Calculated properties

| crystal | space group | functional | remark | avg. Fermi velocity v<sub>F</sub> [10⁵ m/s] |
|---|---|---|---|---|
| NbSbCl | R3m | PBE+D3(BJ) | - | 4.515 |
| InAu | Cmmm | DFT (PBE) | doubtful | 9.896 |